{"compound": "amorphous ternary oxide containing indium and zinc in a mole ratio of 1 to 3", "system": "54 Zn atoms, undefected host, quenched structure no. 6", "method": "r2SCAN", "remark": "not checked against measurements; a learned potential made the glass", "mean initial-state Zn 1s BE shift of the 49 atoms with 4 O nearest neighbors (vs. the overall Zn mean) [eV]": -0.04, "mean initial-state Zn 1s BE shift of the 3 atoms with 5 O nearest neighbors (vs. the overall Zn mean) [eV]": 0.06}